DFT results

| Formula | Space group | System | Functional | Calculated smallest valence-to-conduction band gap at the same k-point [eV] |
|---|---|---|---|---|
| SnSiC$_2$ | P$\bar{4}$m2, #115 | biaxial ε$_∥$ = +1.5%, (110) plane | GW (G₀W₀@PBE) | 2.541 |
| BC$_2$N | P222$_1$, #17 | [001] axis strained uniaxially by +1% | GW (G₀W₀@PBE) | 3.668 |